DFT results

| crystal | symmetry | system | functional | mh* (harmonic average over directions) [m_0] | strain energy [meV/atom] | ⟨σ∥⟩ (tension positive) [GPa] |
|---|---|---|---|---|---|---|
| lead pyrophosphate (Pb2P2O7) | P2_1/c, monoclinic | ε_biax = +3% in the (001) plane | PBEsol | 1.166 | 4.580 | 1.774 |